Computed values

Compound; Symmetry; System; Theory; Remark; Result
polar orthorhombic HfO2 (space group Pca2_1) with 6.25% of the cations replaced by La and 6.25% by Nb; -; (001) film, -2% biaxial strain, one Hf28La2Nb2O64 SQS; HSE06 on r²SCAN+rVV10 geometries; not checked against measurements; theoretical band-gap energy (counting any defect levels) 4.6 eV
gas-phase insertion Pt(CH3)3Cp + SiCl2 → Pt(SiCl2CH3)(CH3)2Cp; -; -; ωB97M-V on a saddle from the learned potential OrbMol-v2; "not checked against measurements; DFT didn't confirm this saddle"; relative electronic energy ΔE of the singlet TS (separated reactants as zero) 107.4 kJ/mol
AlN(10-10) with NH2 and H coadsorbed one per site on all first-layer Al and N atoms respectively; -; band of the antisymmetric N-H stretch of hydrogen-bonded NH2 bonded to Al and Hf (one mode per cell) at the reacting site after the step N-H* + N-Hf(NH2)3* → (N)2Hf(NH2)2* + NH3 (earlier: HfCl4 binds at N-H and loses Cl as HCl, then NH3 replaces the grafted group's Cl with NH2, releasing HCl (three times)), 0.9 nm² supercell; GGA-PBEsol; "not checked against measurements; the product may have lower forms"; out-of-plane IR intensity per cell 0.2 km/mol
amorphous Si2N2O terminated with 1.7 NH2, 3.4 OH and 3.4 NH groups per nm²; -; etch step (*N)(*O)2Si(NH2) + H2O(g) → (*N)(*O)Si(NH2)(OH) + *OH (H2O breaking the Si-O back bond), Si site, starting coordination 2 O (1.63, 1.64 Å) + 2 N (1.71, 1.72 Å), rupture of the 1.63 Å bond, lateral cell area 1.18 nm²; rev-vdW-DF2//r²SCAN+rVV10; "not checked against measurements; its edge-sharing tetrahedra may be unusually reactive; one patch of a glass that a learned potential made; one site of one small amorphous model; the surface is metastable, as it has a lower form"; reaction energy from separated reactants to product 0.28 eV
individual titanium atom adsorbed on the (111) surface of aluminum under an equibiaxial compressive strain of 3%; -; -; GGA-PBEsol; "the same calculation in r2SCAN+rVV10 missed its lab check on metal adatoms; functionals disagree on its spin"; adsorption energy referenced to the isolated gas-phase atom (negative if bound) -3.821 eV
otherwise H-covered Si(001)-2×1; -; band of the umbrella of SiH3 bonded to Si (one mode per cell) at the reacting site after the step SiH3CH3(g) → SiH3* + CH3* (at the two atoms of one dimer (bare Si and bare Si)), 2.4 nm² cell; rev-vdW-DF2; "not checked against measurements; the product may have lower forms"; out-of-plane IR intensity per cell 110 km/mol
gaseous TiCl4(PMe3); -; name: tetrachloro(trimethylphosphine)titanium; binary-encounter-Bethe (BEB) theory on G0W0 levels//ωB97X-D3(BJ); not checked against measurements; "total electron ionization (EI) cross-section maximum 30.8 Å²; electron energy at the ionization cross section maximum 68 eV"
hydrogenation of the surface acac ligand to Hacac* by HCOOH*, leaving HCOO*, on Rh(100); -; Hacac: acetylacetone (enol), acac: acetylacetonate; harmonic transition-state theory on rev-vdW-DF2; "this method missed its lab check on barriers; a lower minimum lies just before the saddle"; "lg(k_f/s⁻¹) at 200 °C, site-normalised, unit coverages 13.0; lg(k_f/s⁻¹) at 300 °C, site-normalised, unit coverages 13.1; lg(k_f/s⁻¹) at 400 °C, site-normalised, unit coverages 13.1"
initially clean Ge(100)-p(2×2) with buckled dimers after adsorption of 0.8 S atoms per nm²; -; reaction S(g) → S(surface), surface unit cell of 1.28 nm²; rev-vdW-DF2//r²SCAN+rVV10; r2SCAN+rVV10 missed its lab check on metals; avg. reaction energy, zero to current coverage -3.87 eV
MoC; P-6m2; W diffusion by exchange with a vacancy, occupying the Mo lattice site, associated with a missing Mo atom; RPBE on r²SCAN geometries; "not checked against measurements; activation energies built on it missed their lab check"; "migration barrier within the (001) plane 3.30 eV; E_m (3D), upper bound 3.31 eV; highest transition-state energy among the impurity hops, referenced to the ground-state impurity–vacancy complex 3.30 eV"
Co→Rh substitution (Co in place of Rh) at the Σ3 (112)[1-10] symmetric tilt GB in CsCl-structure RhAl; -; substitutional at the most open Rh site, one solute per 0.87 nm²; r²SCAN; not checked against measurements; impurity segregation energy with respect to a substitutional lattice site in bulk RhAl (negative if bound) 0.32 eV
the reaction Ti(CH3)Cl3* → TiCl3* + CH3* on Al-terminated Al3Ti(110) precovered with 7.1 CH3 per nm²; -; 1.4 nm² cell; harmonic transition-state theory on optB88-vdW//rev-vdW-DF2; "the same calculation in rev-vdW-DF2 missed its lab check on clean surfaces' barriers; an adsorbed state may be short-lived; the layer has a lower arrangement that the search missed; the saddle has no imaginary mode on a rigid slab; the program warned about an electronic state; the search may have missed a lower arrangement of the layer; the layer is metastable; a lower path may have been missed; may be too fast, as any rise to the separated fragments isn't counted"; "log10 of the rate constant of the forward reaction in s⁻¹ at 200 °C -2.6; log10 of the rate constant of the forward reaction in s⁻¹ at 300 °C -0.1; log10 of the rate constant of the forward reaction in s⁻¹ at 400 °C 1.7"